With HSE06, we obtain for cubic SrYMgIn [F-43m, #216] a calculated bandgap of 0.00 eV.
Experiment gives IrO2 (rutile, P42/mnm) a band gap of 0 eV (metallic, no gap). Calculations on cubic IrO2 [Pa-3, #205] with HSE06 yield a calculated bandgap of 0.00 eV.
With HSE06, we obtain for orthorhombic Ra2CeS4 [Pbam, #55] a calculated bandgap of 2.33 eV.
Calculations on orthorhombic Y4InTe2 [Cmcm, #63] with r2SCAN+rVV10 yield a calculated bandgap of 0.00 eV.